Relaxed structures from a DFT study of AlN (F-43m); in tension along [100]

They can include metastable forms, forms that only their symmetry keeps from distorting, and reference structures, such as a clean host or a free molecule. Many lattices were held, and may come from another functional.

The crystal (AlN), relaxed in r2SCAN with its tensile strain held at 1% and its other strains free:
{"group": "I-4m2", "cell": {"a": 3.078, "c": 4.411}, "sites": [["Al", "2a", 0, 0, 0], ["N", "2d", 0, 0.5, 0.75]]}

The crystal (AlN), relaxed in r2SCAN with its tensile strain held at 2.5% and its other strains free:
{"group": "I-4m2", "cell": {"a": 3.063, "c": 4.476}, "sites": [["Al", "2a", 0, 0, 0], ["N", "2d", 0, 0.5, 0.75]]}

The crystal (AlN), relaxed in r2SCAN with its tensile strain held at 5% and its other strains free:
{"group": "I-4m2", "cell": {"a": 3.04, "c": 4.585}, "sites": [["Al", "2a", 0, 0, 0], ["N", "2d", 0, 0.5, 0.75]]}

The crystal (AlN), relaxed in r2SCAN with its tensile strain held at 7.5% and its other strains free:
{"group": "I-4m2", "cell": {"a": 3.02, "c": 4.694}, "sites": [["Al", "2a", 0, 0, 0], ["N", "2d", 0, 0.5, 0.75]]}

The crystal (AlN), relaxed in r2SCAN with its tensile strain held at 10% and its other strains free:
{"group": "I-4m2", "cell": {"a": 3.003, "c": 4.804}, "sites": [["Al", "2a", 0, 0, 0], ["N", "2d", 0, 0.5, 0.75]]}

The crystal (AlN), relaxed in r2SCAN with its tensile strain held at 12.5% and its other strains free:
{"group": "I-4m2", "cell": {"a": 2.988, "c": 4.913}, "sites": [["Al", "2a", 0, 0, 0], ["N", "2d", 0, 0.5, 0.75]]}

The crystal (AlN), relaxed in r2SCAN with its tensile strain held at 15% and its other strains free:
{"group": "I-4m2", "cell": {"a": 2.976, "c": 5.022}, "sites": [["Al", "2a", 0, 0, 0], ["N", "2d", 0, 0.5, 0.75]]}

The crystal (AlN), relaxed in r2SCAN with its tensile strain held at 17.5% and its other strains free:
{"group": "I-4m2", "cell": {"a": 2.966, "c": 5.131}, "sites": [["Al", "2a", 0, 0, 0], ["N", "2d", 0, 0.5, 0.75]]}

The crystal (AlN), relaxed in r2SCAN with its tensile strain held at 20% and its other strains free:
{"group": "I-4m2", "cell": {"a": 2.959, "c": 5.24}, "sites": [["Al", "2a", 0, 0, 0], ["N", "2d", 0, 0.5, 0.75]]}

The crystal (AlN), relaxed in r2SCAN with its tensile strain held at 22.5% and its other strains free:
{"group": "I-4m2", "cell": {"a": 2.954, "c": 5.35}, "sites": [["Al", "2a", 0, 0, 0], ["N", "2d", 0, 0.5, 0.75]]}

The crystal (AlN), relaxed in r2SCAN with its tensile strain held at 25% and its other strains free:
{"group": "I-4m2", "cell": {"a": 2.951, "c": 5.459}, "sites": [["Al", "2a", 0, 0, 0], ["N", "2d", 0, 0.5, 0.75]]}

The crystal (AlN), relaxed in r2SCAN with its tensile strain held at 27.5% and its other strains free:
{"group": "I-4m2", "cell": {"a": 2.948, "c": 5.568}, "sites": [["Al", "2a", 0, 0, 0], ["N", "2d", 0, 0.5, 0.75]]}

The crystal (AlN), relaxed in r2SCAN with its tensile strain held at 30% and its other strains free:
{"group": "I-4m2", "cell": {"a": 2.949, "c": 5.677}, "sites": [["Al", "2a", 0, 0, 0], ["N", "2d", 0, 0.5, 0.75]]}

The crystal (AlN), relaxed in r2SCAN with its tensile strain held at 32.5% and its other strains free:
{"group": "I-4m2", "cell": {"a": 2.951, "c": 5.786}, "sites": [["Al", "2a", 0, 0, 0], ["N", "2d", 0, 0.5, 0.75]]}

The crystal (AlN), relaxed in r2SCAN with its tensile strain held at 35% and its other strains free:
{"group": "I-4m2", "cell": {"a": 2.954, "c": 5.895}, "sites": [["Al", "2a", 0, 0, 0], ["N", "2d", 0, 0.5, 0.75]]}

The crystal (AlN), relaxed in r2SCAN with its tensile strain held at 37.5% and its other strains free:
{"group": "I-4m2", "cell": {"a": 2.961, "c": 6.005}, "sites": [["Al", "2a", 0, 0, 0], ["N", "2d", 0, 0.5, 0.75]]}

The crystal (AlN), relaxed in r2SCAN with its tensile strain held at 40% and its other strains free:
{"group": "I-4m2", "cell": {"a": 2.966, "c": 6.114}, "sites": [["Al", "2a", 0, 0, 0], ["N", "2d", 0, 0.5, 0.75]]}

The crystal (AlN), relaxed in r2SCAN with its tensile strain held at 42.5% and its other strains free:
{"group": "I-4m2", "cell": {"a": 2.972, "c": 6.223}, "sites": [["Al", "2a", 0, 0, 0], ["N", "2d", 0, 0.5, 0.75]]}

The crystal (AlN), relaxed in r2SCAN with its tensile strain held at 47.5% and its other strains free:
{"group": "I-4m2", "cell": {"a": 2.983, "c": 6.441}, "sites": [["Al", "2a", 0, 0, 0], ["N", "2d", 0, 0.5, 0.75]]}

The crystal (AlN), relaxed in r2SCAN with its tensile strain held at 50% and its other strains free:
{"group": "I-4m2", "cell": {"a": 2.987, "c": 6.55}, "sites": [["Al", "2a", 0, 0, 0], ["N", "2d", 0, 0.5, 0.75]]}

The crystal (AlN), relaxed in r2SCAN with its tensile strain held at 52.5% and its other strains free:
{"group": "I-4m2", "cell": {"a": 2.989, "c": 6.66}, "sites": [["Al", "2a", 0, 0, 0], ["N", "2d", 0, 0.5, 0.75]]}

The crystal (AlN), relaxed in r2SCAN with its tensile strain held at 45% and its other strains free:
{"group": "I-4m2", "cell": {"a": 2.977, "c": 6.332}, "sites": [["Al", "2a", 0, 0, 0], ["N", "2d", 0, 0.5, 0.75]]}

The crystal (AlN), relaxed in PBEsol with its tensile strain held at 1% and its other strains free:
{"group": "I-4m2", "cell": {"a": 3.085, "c": 4.422}, "sites": [["Al", "2a", 0, 0, 0], ["N", "2d", 0, 0.5, 0.75]]}

The crystal (AlN), relaxed in PBEsol with its tensile strain held at 2.5% and its other strains free:
{"group": "I-4m2", "cell": {"a": 3.07, "c": 4.488}, "sites": [["Al", "2a", 0, 0, 0], ["N", "2d", 0, 0.5, 0.75]]}

The crystal (AlN), relaxed in PBEsol with its tensile strain held at 5% and its other strains free:
{"group": "I-4m2", "cell": {"a": 3.046, "c": 4.597}, "sites": [["Al", "2a", 0, 0, 0], ["N", "2d", 0, 0.5, 0.75]]}

The crystal (AlN), relaxed in PBEsol with its tensile strain held at 7.5% and its other strains free:
{"group": "I-4m2", "cell": {"a": 3.025, "c": 4.707}, "sites": [["Al", "2a", 0, 0, 0], ["N", "2d", 0, 0.5, 0.75]]}

The crystal (AlN), relaxed in PBEsol with its tensile strain held at 10% and its other strains free:
{"group": "I-4m2", "cell": {"a": 3.007, "c": 4.816}, "sites": [["Al", "2a", 0, 0, 0], ["N", "2d", 0, 0.5, 0.75]]}

The crystal (AlN), relaxed in PBEsol with its tensile strain held at 12.5% and its other strains free:
{"group": "I-4m2", "cell": {"a": 2.991, "c": 4.926}, "sites": [["Al", "2a", 0, 0, 0], ["N", "2d", 0, 0.5, 0.75]]}

The crystal (AlN), relaxed in PBEsol with its tensile strain held at 15% and its other strains free:
{"group": "I-4m2", "cell": {"a": 2.978, "c": 5.035}, "sites": [["Al", "2a", 0, 0, 0], ["N", "2d", 0, 0.5, 0.75]]}

The crystal (AlN), relaxed in PBEsol with its tensile strain held at 17.5% and its other strains free:
{"group": "I-4m2", "cell": {"a": 2.968, "c": 5.145}, "sites": [["Al", "2a", 0, 0, 0], ["N", "2d", 0, 0.5, 0.75]]}

The crystal (AlN), relaxed in PBEsol with its tensile strain held at 20% and its other strains free:
{"group": "I-4m2", "cell": {"a": 2.96, "c": 5.254}, "sites": [["Al", "2a", 0, 0, 0], ["N", "2d", 0, 0.5, 0.75]]}

The crystal (AlN), relaxed in PBEsol with its tensile strain held at 22.5% and its other strains free:
{"group": "I-4m2", "cell": {"a": 2.954, "c": 5.364}, "sites": [["Al", "2a", 0, 0, 0], ["N", "2d", 0, 0.5, 0.75]]}

The crystal (AlN), relaxed in PBEsol with its tensile strain held at 25% and its other strains free:
{"group": "I-4m2", "cell": {"a": 2.95, "c": 5.473}, "sites": [["Al", "2a", 0, 0, 0], ["N", "2d", 0, 0.5, 0.75]]}

The crystal (AlN), relaxed in PBEsol with its tensile strain held at 27.5% and its other strains free:
{"group": "I-4m2", "cell": {"a": 2.946, "c": 5.583}, "sites": [["Al", "2a", 0, 0, 0], ["N", "2d", 0, 0.5, 0.75]]}

The crystal (AlN), relaxed in PBEsol with its tensile strain held at 30% and its other strains free:
{"group": "I-4m2", "cell": {"a": 2.946, "c": 5.692}, "sites": [["Al", "2a", 0, 0, 0], ["N", "2d", 0, 0.5, 0.75]]}

The crystal (AlN), relaxed in PBEsol with its tensile strain held at 32.5% and its other strains free:
{"group": "I-4m2", "cell": {"a": 2.947, "c": 5.802}, "sites": [["Al", "2a", 0, 0, 0], ["N", "2d", 0, 0.5, 0.75]]}

The crystal (AlN), relaxed in PBEsol with its tensile strain held at 35% and its other strains free:
{"group": "I-4m2", "cell": {"a": 2.95, "c": 5.911}, "sites": [["Al", "2a", 0, 0, 0], ["N", "2d", 0, 0.5, 0.75]]}

The crystal (AlN), relaxed in PBEsol with its tensile strain held at 37.5% and its other strains free:
{"group": "I-4m2", "cell": {"a": 2.955, "c": 6.02}, "sites": [["Al", "2a", 0, 0, 0], ["N", "2d", 0, 0.5, 0.75]]}

The crystal (AlN), relaxed in PBEsol with its tensile strain held at 40% and its other strains free:
{"group": "I-4m2", "cell": {"a": 2.959, "c": 6.13}, "sites": [["Al", "2a", 0, 0, 0], ["N", "2d", 0, 0.5, 0.75]]}

The crystal (AlN), relaxed in PBEsol with its tensile strain held at 42.5% and its other strains free:
{"group": "I-4m2", "cell": {"a": 2.962, "c": 6.239}, "sites": [["Al", "2a", 0, 0, 0], ["N", "2d", 0, 0.5, 0.75]]}

The crystal (AlN), relaxed in PBEsol with its tensile strain held at 47.5% and its other strains free:
{"group": "I-4m2", "cell": {"a": 2.967, "c": 6.458}, "sites": [["Al", "2a", 0, 0, 0], ["N", "2d", 0, 0.5, 0.75]]}

The crystal (AlN), relaxed in PBEsol with its tensile strain held at 50% and its other strains free:
{"group": "I-4m2", "cell": {"a": 2.966, "c": 6.568}, "sites": [["Al", "2a", 0, 0, 0], ["N", "2d", 0, 0.5, 0.75]]}

The crystal (AlN), relaxed in PBEsol with its tensile strain held at 45% and its other strains free:
{"group": "I-4m2", "cell": {"a": 2.964, "c": 6.349}, "sites": [["Al", "2a", 0, 0, 0], ["N", "2d", 0, 0.5, 0.75]]}

The crystal (AlN), relaxed in RPBE with its tensile strain held at 1% and its other strains free:
{"group": "I-4m2", "cell": {"a": 3.119, "c": 4.47}, "sites": [["Al", "2a", 0, 0, 0], ["N", "2d", 0, 0.5, 0.75]]}

The crystal (AlN), relaxed in RPBE with its tensile strain held at 2.5% and its other strains free:
{"group": "I-4m2", "cell": {"a": 3.104, "c": 4.536}, "sites": [["Al", "2a", 0, 0, 0], ["N", "2d", 0, 0.5, 0.75]]}

The crystal (AlN), relaxed in RPBE with its tensile strain held at 5% and its other strains free:
{"group": "I-4m2", "cell": {"a": 3.081, "c": 4.647}, "sites": [["Al", "2a", 0, 0, 0], ["N", "2d", 0, 0.5, 0.75]]}

The crystal (AlN), relaxed in RPBE with its tensile strain held at 7.5% and its other strains free:
{"group": "I-4m2", "cell": {"a": 3.061, "c": 4.758}, "sites": [["Al", "2a", 0, 0, 0], ["N", "2d", 0, 0.5, 0.75]]}

The crystal (AlN), relaxed in RPBE with its tensile strain held at 10% and its other strains free:
{"group": "I-4m2", "cell": {"a": 3.044, "c": 4.868}, "sites": [["Al", "2a", 0, 0, 0], ["N", "2d", 0, 0.5, 0.75]]}

The crystal (AlN), relaxed in RPBE with its tensile strain held at 12.5% and its other strains free:
{"group": "I-4m2", "cell": {"a": 3.03, "c": 4.979}, "sites": [["Al", "2a", 0, 0, 0], ["N", "2d", 0, 0.5, 0.75]]}

The crystal (AlN), relaxed in RPBE with its tensile strain held at 15% and its other strains free:
{"group": "I-4m2", "cell": {"a": 3.018, "c": 5.09}, "sites": [["Al", "2a", 0, 0, 0], ["N", "2d", 0, 0.5, 0.75]]}

The crystal (AlN), relaxed in RPBE with its tensile strain held at 17.5% and its other strains free:
{"group": "I-4m2", "cell": {"a": 3.009, "c": 5.2}, "sites": [["Al", "2a", 0, 0, 0], ["N", "2d", 0, 0.5, 0.75]]}

The crystal (AlN), relaxed in RPBE with its tensile strain held at 20% and its other strains free:
{"group": "I-4m2", "cell": {"a": 3.002, "c": 5.311}, "sites": [["Al", "2a", 0, 0, 0], ["N", "2d", 0, 0.5, 0.75]]}

The crystal (AlN), relaxed in RPBE with its tensile strain held at 22.5% and its other strains free:
{"group": "I-4m2", "cell": {"a": 2.997, "c": 5.422}, "sites": [["Al", "2a", 0, 0, 0], ["N", "2d", 0, 0.5, 0.75]]}

The crystal (AlN), relaxed in RPBE with its tensile strain held at 25% and its other strains free:
{"group": "I-4m2", "cell": {"a": 2.994, "c": 5.532}, "sites": [["Al", "2a", 0, 0, 0], ["N", "2d", 0, 0.5, 0.75]]}

The crystal (AlN), relaxed in RPBE with its tensile strain held at 27.5% and its other strains free:
{"group": "I-4m2", "cell": {"a": 2.992, "c": 5.643}, "sites": [["Al", "2a", 0, 0, 0], ["N", "2d", 0, 0.5, 0.75]]}

The crystal (AlN), relaxed in RPBE with its tensile strain held at 30% and its other strains free:
{"group": "I-4m2", "cell": {"a": 2.993, "c": 5.753}, "sites": [["Al", "2a", 0, 0, 0], ["N", "2d", 0, 0.5, 0.75]]}

The crystal (AlN), relaxed in RPBE with its tensile strain held at 32.5% and its other strains free:
{"group": "I-4m2", "cell": {"a": 2.995, "c": 5.864}, "sites": [["Al", "2a", 0, 0, 0], ["N", "2d", 0, 0.5, 0.75]]}

The crystal (AlN), relaxed in RPBE with its tensile strain held at 35% and its other strains free:
{"group": "I-4m2", "cell": {"a": 2.999, "c": 5.975}, "sites": [["Al", "2a", 0, 0, 0], ["N", "2d", 0, 0.5, 0.75]]}

The crystal (AlN), relaxed in RPBE with its tensile strain held at 37.5% and its other strains free:
{"group": "I-4m2", "cell": {"a": 3.005, "c": 6.085}, "sites": [["Al", "2a", 0, 0, 0], ["N", "2d", 0, 0.5, 0.75]]}

The crystal (AlN), relaxed in RPBE with its tensile strain held at 40% and its other strains free:
{"group": "I-4m2", "cell": {"a": 3.01, "c": 6.196}, "sites": [["Al", "2a", 0, 0, 0], ["N", "2d", 0, 0.5, 0.75]]}

The crystal (AlN), relaxed in RPBE with its tensile strain held at 42.5% and its other strains free:
{"group": "I-4m2", "cell": {"a": 3.015, "c": 6.307}, "sites": [["Al", "2a", 0, 0, 0], ["N", "2d", 0, 0.5, 0.75]]}

The crystal (AlN), relaxed in RPBE with its tensile strain held at 47.5% and its other strains free:
{"group": "I-4m2", "cell": {"a": 3.023, "c": 6.528}, "sites": [["Al", "2a", 0, 0, 0], ["N", "2d", 0, 0.5, 0.75]]}

The crystal (AlN), relaxed in RPBE with its tensile strain held at 50% and its other strains free:
{"group": "I-4m2", "cell": {"a": 3.024, "c": 6.639}, "sites": [["Al", "2a", 0, 0, 0], ["N", "2d", 0, 0.5, 0.75]]}

The crystal (AlN), relaxed in RPBE with its tensile strain held at 45% and its other strains free:
{"group": "I-4m2", "cell": {"a": 3.019, "c": 6.417}, "sites": [["Al", "2a", 0, 0, 0], ["N", "2d", 0, 0.5, 0.75]]}
